DFT results

* bare GaAs(110) surface, neutral Cd atom on Ga's site, periodic surface cell, 1.35 nm²: RPBE//r2SCAN+rVV10 (remark: r2SCAN+rVV10 missed its lab check) energy change on moving the atom from the sixth layer to the top layer -0.32 eV, ΔE_seg(L6→L2), negative for favourable segregation -0.28 eV, E_seg (layer 6 → layer 3), negative if favorable 0.00 eV, layer-6-to-layer-4 segregation energy, negative values favour segregation -0.01 eV
* bare AlSb(110) surface, neutral Bi atom on Sb's site, periodic surface cell, 1.61 nm²: HSE06-D3(BJ)//r2SCAN+rVV10 (remark: r2SCAN+rVV10 missed its lab check) energy change on moving the atom from the sixth layer to the top layer -0.29 eV, ΔE_seg(L6→L2), negative for favourable segregation -0.01 eV, E_seg (layer 6 → layer 3), negative if favorable -0.02 eV, layer-6-to-layer-4 segregation energy, negative values favour segregation 0.00 eV
* bare InN(10-10) surface, neutral As atom on N's site, periodic surface cell, 1.61 nm²: r2SCAN+rVV10 (remark: this method missed its lab check) energy change on moving the atom from the sixth layer to the top layer -2.16 eV, ΔE_seg(L6→L2), negative for favourable segregation -0.52 eV, E_seg (layer 6 → layer 3), negative if favorable -0.31 eV, layer-6-to-layer-4 segregation energy, negative values favour segregation -0.05 eV